HSE06 run on hexagonal C₂MgSnTi₄ (space group P6̄m2) (remark: doubtful: it includes the strain energy of another functional's geometry) finished: formation energy from the elements = -0.71 eV/atom
PET-OMAD-S (machine-learned potential) run on rhombohedral Ga₄InP₄Sb (space group R3m) finished: formation energy from the elements = -0.24 eV/atom
rVV10 run on trigonal S₃SeTe₂Zr₃ (space group P31m) finished: formation energy from the elements = -1.35 eV/atom
LDA run on tetragonal MoNi₂Ru₂ (space group I4mm) (remark: doubtful: it includes the strain energy of another functional's geometry) finished: formation energy from the elements = 0.14 eV/atom